{"compound": "α-cristobalite SiO2(101) surface with 4.9 single silanol groups per nm²", "system": "Cl atom (in ClH3MoO3; bonded to Mo) of the adsorbed product of the step O-MoCl2(OH)2* + H2O → O-MoCl(OH)3* + HCl (earlier: MoCl5 binds at O-H and loses Cl as HCl, then H2O replaces the grafted group's Cl with OH, releasing HCl (twice)), adsorption density 0.61 nm⁻²", "method": "PBEsol ΔSCF on r²SCAN+rVV10 geometries", "remark": "not checked against measurements; the product may have lower forms", "core-level Cl 2p3/2 binding-energy shift (relative to Cl bonded to H in gaseous HCl) [eV]": -3.33}